Simulation summary

Task: estimate the r2SCAN result for V_Si in β-carborundum (net magnetization 1 μB (q = +1), 0 μB (q = 0)) (remark: the same atoms are lower as another defect; may be a broken-symmetry spin state; the spin is unsure; one charge would lose its carrier to a band; depends on the cell's size; from an extrapolated curve; such barriers missed their lab check, and real ones can be far lower).
Answer: Marcus capture barrier (hole capture at charge 0) 0.10 eV

Task: estimate the DD-r²SCAN result for Ti_i in monoclinic hafnium(IV) oxide [P21/c] (net magnetization 1 μB (q = +3), 0 μB (q = +2)) (remark: the spin is unsure; a lower electronic state was found; the host also self-traps holes; such barriers missed their lab check, and real ones can be far lower).
Answer: Marcus capture barrier (hole capture at charge +2) 1.88 eV

Q: What does HSE06 give for interstitial N in β-Ga2O3 [C2/m] (net spin 0 μB at charge +3 and 1 μB at charge +2, in a metastable form at charge +3) (remark: the same atoms are lower as another defect; such barriers missed their lab check, and real ones can be far lower)?
A: The Marcus capture barrier (electron capture at charge +3) is 0.30 eV.

Task: estimate the HISS result for Cd_Al in α-aluminum(III) oxide (net magnetization 1 μB (q = 0), 0 μB (q = -1)) (remark: such barriers missed their lab check, and real ones can be far lower).
Answer: Marcus capture barrier (hole capture at charge -1) 0.03 eV

Task: estimate the DD-r²SCAN result for Pb_Si in α-quartz silicon(IV) oxide (net magnetization 0 μB (q = 0), 1 μB (q = -1)) (remark: other motions may carry the capture; one vibration describes it poorly; such barriers missed their lab check, and real ones can be far lower).
Answer: Marcus capture barrier (electron capture at charge 0) 0.86 eV

Task: estimate the HSE06 result for the Sc_Ga-V_Ga complex in α-gallium mononitride (net magnetization 2 μB (q = -1), 1 μB (q = -2)) (remark: the carrier changes its orbital on the way; such barriers missed their lab check, and real ones can be far lower).
Answer: Marcus capture barrier (electron capture at charge -1) 0.30 eV and Marcus capture barrier (hole capture at charge -2) 0.65 eV

Q: What does HISS give for Tc on Ga's site in InGaZnO4 [P2/m] (with its cations ordered, net spin 2 μB at charge +2 and 3 μB at charge +1) (remark: a lower electronic state was found; such barriers missed their lab check, and real ones can be far lower)?
A: The Marcus capture barrier (electron capture at charge +2) is 0.01 eV, the classical capture barrier from the configuration-coordinate curves (hole capture at charge +1) is 0.15 eV and the Marcus capture barrier (hole capture at charge +1) is 0.11 eV.

Task: estimate the HISS result for Y_Si in zinc blende SiGe [F-43m] (ordered alloy, total magnetic moment 0 μB for q = +1 and 1 μB for q = 0) (remark: one vibration describes it poorly; from an extrapolated curve; such barriers missed their lab check, and real ones can be far lower).
Answer: Marcus capture barrier (hole capture at charge 0) 0.02 eV

Task: estimate the HISS result for Cl_Si in diamond cubic elemental silicon [Fd-3m] (net magnetization 0 μB (q = +1), 1 μB (q = 0)) (remark: the spin is unsure; may be a broken-symmetry spin state; other motions may carry the capture; such barriers missed their lab check, and real ones can be far lower).
Answer: Marcus capture barrier (electron capture at charge +1) 0.07 eV and Marcus capture barrier (hole capture at charge 0) 0.46 eV

Task: estimate the r2SCAN result for Ni_Ga in zinc blende gallium monoarsenide (net magnetization 3 μB (q = 0), 2 μB (q = -1)) (remark: such barriers missed their lab check, and real ones can be far lower).
Answer: Marcus capture barrier (electron capture at charge 0) 0.72 eV, classical capture barrier from the configuration-coordinate curves (hole capture at charge -1) 0.05 eV and Marcus capture barrier (hole capture at charge -1) 0.04 eV

Q: What does DD-r²SCAN give for Sn_Zn in zinc blende ZnS (net magnetization 0 μB (q = +2), 1 μB (q = +1)) (remark: such barriers missed their lab check, and real ones can be far lower)?
A: The Marcus capture barrier (electron capture at charge +2) is 0.56 eV, the classical capture barrier from the configuration-coordinate curves (hole capture at charge +1) is 0.55 eV and the Marcus capture barrier (hole capture at charge +1) is 0.40 eV.

Q: What does DD-r²SCAN give for Ge on N's site in wurtzite AlN [P63mc] (net spin 0 μB at charge +5 and 1 μB at charge +4) (remark: one charge is never the lowest (negative U); an unsure charge correction; the carrier changes its orbital on the way; one vibration describes it poorly; such barriers missed their lab check, and real ones can be far lower)?
A: The Marcus capture barrier (electron capture at charge +5) is 1.32 eV, the classical capture barrier from the configuration-coordinate curves (hole capture at charge +4) is 0.00 eV and the Marcus capture barrier (hole capture at charge +4) is 0.00 eV.

Q: What does r2SCAN give for Au_Si in β-trisilicon tetranitride [P63/m] (net magnetization 2 μB (q = +1), 1 μB (q = 0)) (remark: the spin is unsure; from an extrapolated curve; such barriers missed their lab check, and real ones can be far lower)?
A: The Marcus capture barrier (hole capture at charge 0) is 0.09 eV.

Task: estimate the HSE06 result for Mn_La in A-type lanthanum sesquioxide (net magnetization 4 μB (q = 0), 5 μB (q = -1)) (remark: a lower electronic state was found; the carrier changes its orbital on the way; one vibration describes it poorly; such barriers missed their lab check, and real ones can be far lower).
Answer: Marcus capture barrier (electron capture at charge 0) 0.06 eV

Task: estimate the HISS result for S_O in c-diindium trioxide (total magnetization (μB): 0 for q = +4, 1 for q = +3, metastable minimum for q = +4) (remark: the same atoms are lower as another defect; a lower electronic state was found; one charge is never the lowest (negative U); one vibration describes it poorly; the host also self-traps holes; from an extrapolated curve; such barriers missed their lab check, and real ones can be far lower).
Answer: Marcus capture barrier (hole capture at charge +3) 0.28 eV

Q: What does r2SCAN give for S on Ge's site in diamond-cubic Ge [Fd-3m] (net spin 0 μB at charge +2 and 1 μB at charge +1) (remark: such barriers missed their lab check, and real ones can be far lower)?
A: The Marcus capture barrier (electron capture at charge +2) is 2.01 eV, the classical capture barrier from the configuration-coordinate curves (hole capture at charge +1) is 0.00 eV and the Marcus capture barrier (hole capture at charge +1) is 0.00 eV.

Task: estimate the r2SCAN result for a vacancy of B in cubic BAs [F-43m] (net spin 3 μB at charge 0 and 2 μB at charge -1) (remark: the spin is unsure; such barriers missed their lab check, and real ones can be far lower).
Answer: Marcus capture barrier (electron capture at charge 0) 2.07 eV and Marcus capture barrier (hole capture at charge -1) 0.32 eV

Task: estimate the HSE06 result for V_Zr in monoclinic hafnium zirconate [Pc] (net magnetization 1 μB (q = -1), 0 μB (q = -2)) (remark: the carrier changes its orbital on the way; the host also self-traps holes; such barriers missed their lab check, and real ones can be far lower).
Answer: Marcus capture barrier (hole capture at charge -2) 0.02 eV

Q: What does DD-r²SCAN give for V_Zn in wurtzite zinc monoxide (net magnetization 2 μB (q = 0), 1 μB (q = -1)) (remark: the carrier changes its orbital on the way; such barriers missed their lab check, and real ones can be far lower)?
A: The Marcus capture barrier (electron capture at charge 0) is 0.46 eV and the Marcus capture barrier (hole capture at charge -1) is 0.05 eV.

Q: What does HSE06 give for Hg_Zr in monoclinic zirconium(IV) oxide (net magnetization 1 μB (q = -1), 0 μB (q = -2)) (remark: one charge is never the lowest (negative U); the host also self-traps holes; such barriers missed their lab check, and real ones can be far lower)?
A: The Marcus capture barrier (hole capture at charge -2) is 0.06 eV.

Q: What does r2SCAN give for Ga_P in zinc blende indium monophosphide (net magnetization 3 μB (q = +1), 2 μB (q = 0)) (remark: the same atoms are lower as another defect; the spin is unsure; such barriers missed their lab check, and real ones can be far lower)?
A: The Marcus capture barrier (electron capture at charge +1) is 0.35 eV, the classical capture barrier from the configuration-coordinate curves (hole capture at charge 0) is 0.00 eV and the Marcus capture barrier (hole capture at charge 0) is 0.00 eV.